| Compound | System | Functional | Remark | Result |
|---|---|---|---|---|
| In-Ga-Zn oxide (amorphous, 10:1:1 metal atomic ratio) | O atom (bonded to 3 In and 1 Ga; 2.61 Å from the defect) at an O vacancy with one H 3.3 Å away (charge -1; as H on metal; the missing O was bonded to 2 Ga and 1 Zn; the metals nearest to the vacant site are Ga at 1.6 Å, In at 2.0 Å, Ga at 2.2 Å, Zn at 3.3 Å and In at 3.7 Å) | HSE06 on r2SCAN geometries | such values missed their lab check; a learned potential made the glass; it may ionize in a larger cell; metals trap two of the electrons, and in HSE06 such forms are almost never as stable as charge +1; includes a lasting rearrangement of the glass | NQCC C_Q for ¹⁷O -3.90 MHz |
| In-Ga-Zn oxide (amorphous, 5:1:6 metal atomic ratio) | O atom (bonded to 1 Ga and 2 Zn; 3.53 Å from the defect) at interstitial H (charge -1; as a hydroxyl; nearest metals Zn at 2.3 Å, In at 2.5 Å, Ga at 2.8 Å, In at 3.0 Å and Zn at 3.2 Å) | HSE06 on r2SCAN geometries | such values missed their lab check; a learned potential made the glass; it may ionize in a larger cell; metals trap two of the electrons, and in HSE06 such forms are almost never as stable as charge +1; includes a lasting rearrangement of the glass | NQCC C_Q for ¹⁷O -2.43 MHz |
| In-Ga-Zn oxide (amorphous, 2:1:3 metal atomic ratio) | O atom (bonded to 1 In and 3 Zn at 2.03 to 2.21 Å), defect-free, quenched sample 5 | HSE06 on r2SCAN geometries | such values missed their lab check; a learned potential made the glass | NQCC C_Q for ¹⁷O -3.03 MHz |
| amorphous oxide of In and Zn in the atomic ratio 2:1 | O atom (bonded to 2 In and 2 Zn; 3.06 Å from the defect) at interstitial H (charge -1; as H on metal; nearest metals Zn at 1.6 Å, Zn at 2.2 Å, Zn at 2.7 Å, In at 2.8 Å and Zn at 3.0 Å) | DFT (r2SCAN) | such values missed their lab check; a learned potential made the glass; usually not the lowest form at this charge; includes a lasting rearrangement of the glass | NQCC C_Q for ¹⁷O 2.77 MHz; EFG tensor asymmetry 0.71 |
| In-Ga-Zn oxide (amorphous, 5:1:3 metal atomic ratio) | O atom (bonded to 1 In and 2 Ga at 1.86 to 2.18 Å), defect-free, quenched sample 6 | DFT (r2SCAN) | such values missed their lab check; a learned potential made the glass; the sign means little, as η is near 1 | NQCC C_Q for ¹⁷O -4.77 MHz; EFG tensor asymmetry 0.90 |
| amorphous In-Ga-Zn oxide (In:Ga:Zn = 1:1:4) | O atom (bonded to 1 In and 3 Zn; 2.92 Å from the defect) at an O vacancy holding two H (charge 0; as two H on metals; the missing O was bonded to 2 In and 2 Zn; nearest metals In at 2.0 Å, Zn at 2.1 Å, Zn at 2.2 Å, In at 2.9 Å and Ga at 3.1 Å) | LAK on r2SCAN geometries | such values missed their lab check; a learned potential made the glass | NQCC C_Q for ¹⁷O 2.25 MHz |
| amorphous oxide of In and Ga in the atomic ratio 3:1 | O atom (bonded to 2 In and 1 Ga at 1.80 to 2.34 Å), defect-free, quenched sample 5 | DFT (r2SCAN) | such values missed their lab check; a learned potential made the glass; the sign means little, as η is near 1 | NQCC C_Q for ¹⁷O 3.44 MHz; EFG tensor asymmetry 0.96 |
| In-Ga-Zn oxide (amorphous, 3:2:1 metal atomic ratio) | O atom (bonded to 2 In, 1 Ga and 1 Zn; to 3 In and 1 Ga without the defect; 2.61 Å from the defect) at an O vacancy with one H 6.8 Å away (charge +1; as H on metal; the missing O was bonded to 2 In, 1 Ga and 1 Zn; the metals nearest to the vacant site are Zn at 1.9 Å, In at 1.9 Å, Ga at 2.3 Å, In at 2.5 Å and In at 3.4 Å) | HSE06 on r2SCAN geometries | such values missed their lab check; a learned potential made the glass; includes a lasting rearrangement of the glass; the sign means little, as η is near 1 | NQCC C_Q for ¹⁷O -3.49 MHz |
| amorphous In-Ga-Zn oxide (In:Ga:Zn = 2:3:1) | O atom (bonded to 3 Ga; 3.87 Å from the defect) at interstitial H (charge -1; as a hydroxyl; nearest metals Ga at 2.3 Å, Zn at 2.5 Å, Zn at 2.8 Å, Ga at 2.9 Å and In at 2.9 Å) | DFT (r2SCAN) | such values missed their lab check; a learned potential made the glass; it may ionize in a larger cell; metals trap two of the electrons, and in HSE06 such forms are almost never as stable as charge +1 | NQCC C_Q for ¹⁷O 5.94 MHz; EFG tensor asymmetry 0.29 |
| amorphous oxide of Ga and Zn in the atomic ratio 1:5 | O atom (bonded to 4 Zn at 1.85 to 2.06 Å), defect-free, quenched sample 3 | HSE06 on r2SCAN geometries | such values missed their lab check; a learned potential made the glass | NQCC C_Q for ¹⁷O 1.93 MHz |
| In-Ga-Zn oxide (amorphous, 1:4:1 metal atomic ratio) | O atom (bonded to 1 In and 2 Ga; 2.70 Å from the defect) at an O vacancy (charge 0; the missing O was bonded to 1 In, 1 Ga and 1 Zn; nearest metals In at 2.3 Å, Zn at 2.3 Å, Ga at 2.6 Å, Ga at 2.6 Å and Zn at 3.2 Å) | DFT (r2SCAN) | such values missed their lab check; a learned potential made the glass; it may ionize in a larger cell; includes a lasting rearrangement of the glass | NQCC C_Q for ¹⁷O 4.83 MHz; EFG tensor asymmetry 0.65 |
| amorphous In-Ga-Zn oxide (In:Ga:Zn = 4:1:1) | O atom (bonded to 2 In, 1 Ga and 1 Zn; 3.68 Å from the defect) at an O vacancy with one H 4.1 Å away (charge -1; as H on metal; the missing O was bonded to 3 In and 1 Ga; the metals nearest to the vacant site are In at 1.6 Å, In at 1.7 Å, In at 2.5 Å, In at 3.3 Å and In at 3.4 Å) | LAK on r2SCAN geometries | such values missed their lab check; a learned potential made the glass; it may ionize in a larger cell; metals trap two of the electrons, and in HSE06 such forms are almost never as stable as charge +1 | NQCC C_Q for ¹⁷O 4.29 MHz |